DFT results

According to PBEsol + harmonic transition-state theory on rescaled r²SCAN geometries and vibrations, helium interstitial migration in RhSi (#62) (on the way He takes a site of Si and pushes that atom out, in the fastest direction, along [010], under 1 bar of He, as if the solution stayed dilute and no compound formed) (remark: not checked against measurements) has a log10 of the permeability in atoms/(m s) (100 °C) of -46.9, a log10 of the permeability in atoms/(m s) (400 °C) of -18.8 and a log10 of the permeability in atoms/(m s) (800 °C) of -5.8.
According to RPBE + harmonic transition-state theory on rescaled r²SCAN geometries and vibrations, F migration by the interstitial mechanism in Ta2C (P-3m1) (in the fastest direction, within the (001) plane, under 1 bar each of HF and H2, as if the solution stayed dilute and no compound formed) (remark: not checked against measurements; one saddle of the network is mostly a move of host atoms, with an assumed prefactor) has a log10 of the permeability in atoms/(m s) (100 °C) of -36.1, a log10 of the permeability in atoms/(m s) (400 °C) of -12.3 and a log10 of the permeability in atoms/(m s) (800 °C) of -1.2.
According to PBEsol + harmonic transition-state theory on rescaled r²SCAN geometries and vibrations, chlorine interstitial migration in ZrB2 (#191) (in the fastest direction, along [001], under 1 bar each of HCl and H2, as if the solution stayed dilute and no compound formed) (remark: not checked against measurements) has a log10 of the permeability in atoms/(m s) (100 °C) of -154.4, a log10 of the permeability in atoms/(m s) (400 °C) of -77.9 and a log10 of the permeability in atoms/(m s) (800 °C) of -42.4.
At the r²SCAN + harmonic transition-state theory level, hydrogen interstitial migration in HfB2 (#191) (no tunneling, in the fastest direction, within the (001) plane, under 1 bar of H2, as if the solution stayed dilute and no compound formed) (remark: not checked against measurements) shows a log10 of the permeability in atoms/(m s) (100 °C) of -13.2, a log10 of the permeability in atoms/(m s) (400 °C) of 1.0 and a log10 of the permeability in atoms/(m s) (800 °C) of 7.5.
According to PBEsol + harmonic transition-state theory on rescaled r²SCAN geometries and vibrations, N migration by the interstitial mechanism in Au (Fm-3m) (under 1 bar of N2, as if the solution stayed dilute and no compound formed) (remark: the same calculation in r2SCAN missed its lab check on diffusivities) has a log10 of the permeability in atoms/(m s) (100 °C) of -40.3, a log10 of the permeability in atoms/(m s) (400 °C) of -14.1 and a log10 of the permeability in atoms/(m s) (800 °C) of -1.9.
At the r²SCAN + harmonic transition-state theory level, oxygen interstitial migration in Nb2N (#162) (in the fastest direction, within the (001) plane, under 1 bar of O2, as if the solution stayed dilute and no compound formed) (remark: not checked against measurements; beyond the dilute limit, so only a formal value) shows a log10 of the permeability in atoms/(m s) (100 °C) of 30.3, a log10 of the permeability in atoms/(m s) (400 °C) of 24.6 and a log10 of the permeability in atoms/(m s) (800 °C) of 22.0.
At the RPBE + harmonic transition-state theory on rescaled r²SCAN geometries and vibrations level, sulfur interstitial migration in Ni2Si (#62) (in the fastest direction, along [010], under 1 bar each of H2S and H2, as if the solution stayed dilute and no compound formed) (remark: not checked against measurements; the small cell strains the interstitial, raising its energy; the small cell strains the saddle, raising its energy; an unconverged hop may be higher) shows a log10 of the permeability in atoms/(m s) (100 °C) of -41.8, a log10 of the permeability in atoms/(m s) (400 °C) of -14.7 and a log10 of the permeability in atoms/(m s) (800 °C) of -2.0.
According to RPBE + harmonic transition-state theory on rescaled r²SCAN geometries and vibrations, oxygen interstitial migration in NbB2 (#191) (in the fastest direction, within the (001) plane, under 1 bar of O2, as if the solution stayed dilute and no compound formed) (remark: not checked against measurements; the real crystal is probably full of vacancies, unlike this ideal one) has a log10 of the permeability in atoms/(m s) (100 °C) of -24.0, a log10 of the permeability in atoms/(m s) (400 °C) of -5.6 and a log10 of the permeability in atoms/(m s) (800 °C) of 3.0.